First-principles data

K2SrNpCl8 in No. 10 / r2SCAN+rVV10 shifted to the HSE06 gap / refractive index at 589 nm (at 26° from a): 1.80 / refractive index at 589 nm (at 28° from c): 1.84 / refractive index at 589 nm (along b): 1.86
SrCd3Br8 in No. 166 / r2SCAN+rVV10 shifted to the HSE06 gap / refractive index at 589 nm (across c): 1.99 / refractive index at 589 nm (along c): 1.96
lithium aluminum amide (LiAl(NH2)4) in No. 14 / r2SCAN+rVV10 shifted to the HSE06 gap / refractive index at 589 nm (nearly perpendicular to the ab plane): 1.59 / refractive index at 589 nm (at 6° from a): 1.60 / refractive index at 589 nm (along b): 1.61
C14H30N4O10 in No. 2 / r2SCAN+rVV10 shifted to the HSE06 gap / refractive index at 589 nm (at 39° from b): 1.54 / refractive index at 589 nm (at 51° from c): 1.68 / refractive index at 589 nm (at 40° from c): 1.71
ordered Hg0.5Zn0.5S in No. 31 / r2SCAN shifted to the HSE06 gap / refractive index at 589 nm (along a): 2.66 / refractive index at 589 nm (along b): 2.86 / refractive index at 589 nm (along c): 2.77
Cs5IF4 in No. 12 / r2SCAN+rVV10 shifted to the HSE06 gap / refractive index at 589 nm (along b): 1.62 / refractive index at 589 nm (at 48° from a): 1.63 / refractive index at 589 nm (at 21° from c): 1.65
Na2CaNpTe4 in P2/m / r2SCAN+rVV10 shifted to the HSE06 gap / refractive index at 589 nm (at 48° from c): 2.70 / refractive index at 589 nm (at 29° from a): 2.89 / refractive index at 589 nm (along b): 2.90
Rb2YbBr4 in No. 139 / r2SCAN+rVV10 shifted to the HSE06 gap / refractive index at 589 nm (across c): 1.70 / refractive index at 589 nm (along c): 1.67
Li2SrPbBr6 in No. 146 / r2SCAN+rVV10 shifted to the HSE06 gap / refractive index at 589 nm (across c): 2.02 / refractive index at 589 nm (along c): 1.97
Tl2VF6 in C2/m / r2SCAN+U shifted to the HSE06 gap / refractive index at 589 nm (at 14° from c): 1.79 / refractive index at 589 nm (along b): 1.81 / refractive index at 589 nm (at 14° from a): 1.84
Cs2UO2Se2 in No. 12 / r2SCAN shifted to the HSE06 gap + SOC / refractive index at 589 nm (at 20° from a): 2.02 / refractive index at 589 nm (at 10° from c): 2.38 / refractive index at 589 nm (along b): 2.95
Pm2Br5 in No. 11 / r2SCAN+rVV10 shifted to the HSE06 gap / refractive index at 589 nm (nearly perpendicular to the bc plane): 1.94 / refractive index at 589 nm (along b): 2.45 / refractive index at 589 nm (at 5° from c): 2.20
TlCaTeBr in No. 160 / r2SCAN shifted to the HSE06 gap + SOC / refractive index at 589 nm (across c): 2.70 / refractive index at 589 nm (along c): 2.68
LiUF5 in No. 88 / r2SCAN+U shifted to the HSE06 gap / refractive index at 589 nm (across c): 1.60 / refractive index at 589 nm (along c): 1.58
TlBiCu2Cl6 in No. 148 / r2SCAN shifted to the HSE06 gap + SOC / refractive index at 589 nm (across c): 2.43 / refractive index at 589 nm (along c): 2.10
CuNiF4 in No. 7 / r2SCAN+U shifted to the HSE06 gap / refractive index at 589 nm (at 36° from c): 1.55 / refractive index at 589 nm (along b): 1.56 / refractive index at 589 nm (at 40° from a): 1.59